DFT results

Formula  Space group  Theory  Remark  Assured valence-band density of states effective mass at the HSE06 level [mₑ]
Ca3N2  P-3m1  HSE06  -  5.22
ordered In0.5Ga0.5N  Pna2_1  HSE06  -  2.04
Ca2PtN2  I4/mmm  HSE06  without spin-orbit coupling  1.25
Ca7SnN6  Ibam  HSE06  -  6.15
ordered Ga0.25Al0.75N  Pm  HSE06  -  2.47